reaction of [MoO2(OH)2(H2O)] with C7H6O3 in water to give [MoO2(C7H5O3)(OH)(H2O)] and H2O, ligand, in any protonation state: salicylate / ωB97M-V/SMD//B3LYP-D4 with 12 explicit outer waters (remark: not checked against measurements, and ωB97M-V/SMD's mean absolute error on binding constants is 1.8 log units) / log10(Keq) at T = 25 °C: 6.2 / ΔrG° at 25 °C: -35.3 kJ/mol